Computed values

At the HSE06 level, Cd vacancy in chalcopyrite CdSnP2 (I-42d) (remark: further charges may be stable) shows a charge-state transition level (+2/+1) referenced to the VBM of 0.37 eV, a charge-state transition level (+2/+1) under the CBM of 0.83 eV, a charge-state transition level (+1/-2) referenced to the VBM of 0.53 eV and a charge-state transition level (+1/-2) under the CBM of 0.67 eV.
According to r²SCAN, Al4Sc2Sr6O15 (100) (C2, #5) (top layer O, then SrScO and Al, from the bulk band edges) has an ionisation energy of 5.04 eV.
According to r2SCAN with HSE06 band edges, a substitutional Sr impurity at the Ag site in Ag5PO4Se (P4/nmm, #129) (Wyckoff 2c, x = 0.25, y = 0.25, z = 0.03, in the chemical potential limit that most favors the defect) (remark: further charges may be stable) has a formation energy (charge +1, Fermi level at VBM) of 1.04 eV and a formation energy (charge 0, Fermi level at VBM) of 2.37 eV.
At the r2SCAN+U level, GeVO4 (110) (I41md, #109) (top layer 2 O, then GeV, from the bulk band edges) shows an ionisation energy of 7.41 eV.